First-principles data

r2SCAN meta-GGA predicts that MnFe3Pd (I4mm) has a net magnetic moment of 2.51 μB per atom.
DFT (PBEsol) gives AlFe7 (I4/mmm) a net magnetic moment of 1.75 μB per atom.
DFT (PBEsol) predicts that CoNiInSb (Pmma) (+3% biaxial strain in the (100) plane, other dimensions held) has a net magnetic moment of 0.19 μB per atom.
r2SCAN meta-GGA predicts that Fe5Pt6Co (Cmmm) (pressurized to 10 GPa) has a net magnetic moment of 1.65 μB per atom.
DFT (PBEsol) predicts that MnFeAu4Ga2 (P4/mmm) has a net magnetic moment of 0.85 μB per atom.
WC predicts that ZnAu2Ti (P4/mmm) (lattice fixed to that of TiAu2Al) has a net magnetic moment of 0.22 μB per atom.
r2SCAN meta-GGA predicts that Co4Ir2MoW (Amm2) has a net magnetic moment of 0.46 μB per atom.
MS-PBEl predicts that Ga4Pd3CoSr2 (P-4m2) has a net magnetic moment of 0.12 μB per atom.